formula; symmetry; system; experimental value; method; result
Fe3Co4Pt3Ni2; Pm; Cu substituting for Ni (Cu_Ni) (13-fold site), 1 in 6; -; PBEsol; "average DOS within approximately ±0.4 eV of the Fermi level 1.038 states/eV per atom; spin polarization near EF -40.55 %; M_tot per cell 51.08 μB; largest local spin magnetic moment μ_spin 2.792 μB"
Li2SeI6; R-3; -; -; r2SCAN+D3(BJ); E_f -0.85 eV per atom
cubic indium germanate; -; P substituting for Ge (P_Ge), 1 in 8; undoped In2Ge2O7 (C2/m): band gap 4.43 eV; vdW-DF3-opt2; "calculated maximum gap around the Fermi energy 1.189 eV; calculated highest occupied to lowest unoccupied eigenvalue gap 0.000 eV"
TiGa; I41/amd; (001) slab, 4.8 Å film; -; PBEsol; calculated band gap Eg 0.00 eV